compound, space group, system, method, remark, result
zirconium(III) chloride, P63/mcm, "vanadium at the Zr position, substitution level 1/6", vdW-DF, -, density of states within about 0.4 eV of the Fermi energy 0.164 states/eV per atom; electron spin polarization in an energy window around E_F 19.48 %; net μ_spin per cell 2.589 μB; highest spin magnetic moment among all atomic sites 2.288 μB
gallium scandium phosphide GaScP2, P4/mmm, -, PBE, "doubtful: the average over energy may be far from the value at the Fermi level itself, and can even change the other way", density of states within about 0.4 eV of the Fermi energy 0.353 states/eV per atom
Ti5CN4, I4/m, "point defect W_Ti (next to 2 C and 4 N), substitution level 1/15", LDA, -, density of states within about 0.4 eV of the Fermi energy 0.408 states/eV per atom
ordered Sn0.125Ge0.875, Amm2, -, PBE, -, density of states within about 0.4 eV of the Fermi energy 0.079 states/eV per atom
rock-salt tin monophosphide, -, "point defect O_i⁰, periodic cell with 32 atoms", PBE, -, density of states within about 0.4 eV of the Fermi energy 0.353 states/eV per atom
Sr2TiReO6, Fm-3m, "Ca substituting for Sr, 1 in 8", r²SCAN, -, density of states within about 0.4 eV of the Fermi energy 0.213 states/eV per atom; electron spin polarization in an energy window around E_F 24.64 %; net μ_spin per cell 9.309 μB; highest spin magnetic moment among all atomic sites 1.799 μB
manganese nickel phosphide MnNiP, P-62m, "point defect Se_P (next to 3 Mn and 6 Ni), 11.1% Se-doped", PBEsol, -, density of states within about 0.4 eV of the Fermi energy 0.670 states/eV per atom; electron spin polarization in an energy window around E_F -43.71 %; net μ_spin per cell 19.82 μB; highest spin magnetic moment among all atomic sites 2.287 μB
Si2GeC, P3m1, -, PBE, -, density of states within about 0.4 eV of the Fermi energy 0.215 states/eV per atom
Ag2CdNI, P4/mmm, -, PBEsol, -, density of states within about 0.4 eV of the Fermi energy 0.127 states/eV per atom; Γ-point frequency of the computational cell's topmost phonon branch 485.6 cm-1
intermetallic TiAg3, Pm-3m, -, r²SCAN, -, density of states within about 0.4 eV of the Fermi energy 0.930 states/eV per atom; electron spin polarization in an energy window around E_F 48.89 %; highest spin magnetic moment among all atomic sites 1.552 μB
hafnium vanadium nitride Hf3VN4, Cmmm, -, PBE, -, density of states within about 0.4 eV of the Fermi energy 0.355 states/eV per atom; electron spin polarization in an energy window around E_F 1.89 %; highest spin magnetic moment among all atomic sites 1.251 μB
Pd2AuCu3Sn6, R3, -, WC, -, density of states within about 0.4 eV of the Fermi energy 0.350 states/eV per atom
CsCl-type TiFe, -, "point defect Ru_Fe, substitution level 1/16", PBEsol, -, density of states within about 0.4 eV of the Fermi energy 0.402 states/eV per atom
fluorite-type PtGa2, Fm-3m, "point defect Pt_i⁰, periodic cell with 24 atoms", PBE, -, density of states within about 0.4 eV of the Fermi energy 0.405 states/eV per atom
calcium zirconium ruthenium oxide Ca2ZrRuO6, I4/m, -, PBE, -, density of states within about 0.4 eV of the Fermi energy 0.282 states/eV per atom; electron spin polarization in an energy window around E_F -74.62 %; highest spin magnetic moment among all atomic sites 1.415 μB
hafnium ruthenium bismuth arsenide Hf3Ru3BiAs2, P3, "point defect V_As⁰ (next to 6 Hf and 3 Ru), periodic cell with 27 atoms", PBE, -, density of states within about 0.4 eV of the Fermi energy 0.475 states/eV per atom
BaTi2As2O, P4/mmm, "point defect As_i⁰, periodic cell with 24 atoms", PBEsol, -, density of states within about 0.4 eV of the Fermi energy 0.487 states/eV per atom
molybdenum hydride MoH, P42/mmc, -, r²SCAN, -, density of states within about 0.4 eV of the Fermi energy 0.523 states/eV per atom
Ge3Si2C, P3m1, "point defect V_C⁰, periodic cell with 24 atoms", GFN1-xTB (tight binding), -, density of states within about 0.4 eV of the Fermi energy 0.265 states/eV per atom
intermetallic AlCu, P4/mmm, "point defect V_Cu⁰, periodic cell with 32 atoms", PBE, -, density of states within about 0.4 eV of the Fermi energy 0.313 states/eV per atom
CrB-type zirconium monosilicide, -, -, PW91, -, density of states within about 0.4 eV of the Fermi energy 0.351 states/eV per atom
CsCl-type ruthenium monoaluminide, -, "point defect Hg_Al, substitution level 1/16", LDA, -, density of states within about 0.4 eV of the Fermi energy 0.736 states/eV per atom
TaSiAs, P4/nmm, "neutral Si-on-Ta antisite, 24-atom cell", optB88-vdW, -, density of states within about 0.4 eV of the Fermi energy 0.306 states/eV per atom
Sr2Ni2SiGe, Pmm2, "point defect Fe_Ni (next to 2 Ge and 1 Si), 12.5% Fe-doped", PBEsol, -, density of states within about 0.4 eV of the Fermi energy 0.802 states/eV per atom; electron spin polarization in an energy window around E_F -0.07 %; net μ_spin per cell 1.407 μB; highest spin magnetic moment among all atomic sites 1.832 μB
InAlPSb, R3m, "point defect Se_P, substitution level 1/7", PBEsol, -, density of states within about 0.4 eV of the Fermi energy 0.161 states/eV per atom
Ti2NbCN2, Immm, "P substituting for N, 10% P", PBEsol, -, density of states within about 0.4 eV of the Fermi energy 0.380 states/eV per atom
HfNbO4, P-4m2, "Bi substituting for Hf, 1 in 4", PBE, doubtful, density of states within about 0.4 eV of the Fermi energy 0.206 states/eV per atom
ZrTi2N3, P-3m1, "neutral Zr-on-Ti antisite, 24-atom cell", PBEsol, -, density of states within about 0.4 eV of the Fermi energy 0.374 states/eV per atom
intermetallic TiRhCu2Al8, P422, -, PBEsol, -, density of states within about 0.4 eV of the Fermi energy 0.484 states/eV per atom
Pt3Ni5Si8, Cm, "neutral Si-on-Ni antisite (site 2 of 4), 32-atom cell", r²SCAN, -, density of states within about 0.4 eV of the Fermi energy 0.285 states/eV per atom
tin tungsten molybdenum sulfide Sn2WMoS8, Pmm2, -, rVV10, -, density of states within about 0.4 eV of the Fermi energy 0.367 states/eV per atom
niobium tungsten molybdenum carbide NbW2Mo2C5, P3m1, "point defect Mn_W (site 2 of 2), substitution level 1/8", r²SCAN+rVV10, -, density of states within about 0.4 eV of the Fermi energy 0.282 states/eV per atom